Computed values

crystal & symmetry & system & functional & remark & result \\
\hline
wurtzite CdSe & P63mc & Ga on Cd's site & r2SCAN+rVV10 with HSE06 band edges & this method missed its lab check & highest stable charge q 1 e; lower limit of the stable charge states 0.00 e \\
diamond cubic Si & Fd-3m & interstitial Zn & HSE06 & a lower state may be missing; a further charge may be stable; this method missed its lab check & highest stable charge q 2 e; lower limit of the stable charge states 0.00 e \\
3R-MoS2 & - & B_Mo & r2SCAN+rVV10 with HSE06 band edges & this method missed its lab check & highest stable charge q 0.00 e; lower limit of the stable charge states -2 e \\
rutile TiO2 & P42/mnm & interstitial Co & r2SCAN with HSE06 band edges & a lower state may be missing; a further charge may be stable & highest stable charge q 4 e; lower limit of the stable charge states 0.00 e \\
C & Fd-3m & Ag_i & DD-RSH-CAM & a lower state may be missing; a further charge may be stable; this method missed its lab check & highest stable charge q 1 e; lower limit of the stable charge states -1 e \\
GeSi3 & P-4m2 & Se on Ge's site, an ordered alloy & DD-RSH-CAM & a further charge may be stable; this method missed its lab check & highest stable charge q 2 e; lower limit of the stable charge states 0.00 e \\
cubic Y2O3 & - & Cl_O & DD-RSH-CAM & a lower state may be missing; a further charge may be stable; this method missed its lab check & highest stable charge q 1 e \\
beta-Ga2O3 & C2/m & Ni_i & HSE06 & a lower state may be missing; a further charge may be stable; the carriers may be the host's own; a charge may not be stable; this method missed its lab check & highest stable charge q 4 e \\
ZnO & - & As_i & HSE06 & a lower state may be missing; a further charge may be stable; this method missed its lab check & highest stable charge q 3 e; lower limit of the stable charge states 0.00 e \\
wurtzite BeO & P63mc & F_i & HSE06 & a lower state may be missing; a further charge may be stable; this method missed its lab check & highest stable charge q 1 e; lower limit of the stable charge states -1 e \\
CuAu-ordered GaAlAs2 & P-4m2 & Se on As's site, an ordered alloy & DD-RSH-CAM & a charge may not be stable; a further charge may be stable; this method missed its lab check & highest stable charge q 1 e; lower limit of the stable charge states -1 e \\
sinoite (Si2ON2) & - & Ni_Si & DD-RSH-CAM & the carriers may be the host's own; a charge may not be stable; this method missed its lab check & highest stable charge q 2 e \\
AlSb & - & O_Sb & DD-RSH-CAM & a further charge may be stable; this method missed its lab check & highest stable charge q 1 e \\
HfZrO4 & P-1 & Al on Hf's site, an ordered alloy & DD-RSH-CAM & this method missed its lab check & highest stable charge q 1 e; lower limit of the stable charge states -1 e \\
wurtzite CdS & - & Fe_i & DD-RSH-CAM & a lower state may be missing; a charge may not be stable; the guest may have taken a host atom's site; a further charge may be stable; this method missed its lab check & highest stable charge q 3 e \\
hexagonal La2O3 & P-3m1 & Cr on La's site & r2SCAN with HSE06 band edges & this method missed its lab check & highest stable charge q 3 e; lower limit of the stable charge states -3 e \\